Computed values

Pd7CuS8 [P2/m, monoclinic]
functional: r²SCAN
net magnetization: 0.00 μB/atom

AlCdMg2LiS5 [C2, monoclinic]
functional: r²SCAN+rVV10
net magnetization: 0.00 μB/atom

In8Ge7O24(CO4) [Pm]
functional: r²SCAN
net magnetization: 0.00 μB/atom

Y2Te3 [R-3m]
functional: r²SCAN
net magnetization: 0.00 μB/atom

monoclinic europium(III) molybdate
functional: r²SCAN
remark: the magnetic order is undecided
net magnetization: 0.71 μB/atom

Sc2Re3Al [P63/mmc]
functional: r²SCAN
net magnetization: 0.00 μB/atom

BeZnMg2Te4 [Pmn2_1, orthorhombic]
functional: r²SCAN+rVV10
net magnetization: 0.00 μB/atom

V2PrK2RbO8 [C2/c, monoclinic]
functional: r²SCAN
remark: 4f moments left out
net magnetization: 0.00 μB/atom

MoNi20Zn2B6 [F-43m]
functional: r²SCAN
net magnetization: 0.00 μB/atom

YSbO3 [P2_1/c, monoclinic]
functional: r²SCAN
net magnetization: 0.00 μB/atom

LaGe30MoTe32 [R3m]
functional: r²SCAN+rVV10
net magnetization: 0.07 μB/atom

Pb2O3 (dilead trioxide) [P-31m, trigonal]
functional: r²SCAN
net magnetization: 0.00 μB/atom

Ni23Pt19 [Cmmm]
functional: r²SCAN
remark: the magnetic order is undecided
net magnetization: 0.63 μB/atom

BiNb2S4 [C2]
functional: r²SCAN+rVV10
net magnetization: 0.00 μB/atom

Pb13Pd4Ca3 [Pm-3n, cubic]
functional: r²SCAN
net magnetization: 0.00 μB/atom

NaHf2RuO7 [Cmcm]
functional: r²SCAN
net magnetization: 0.00 μB/atom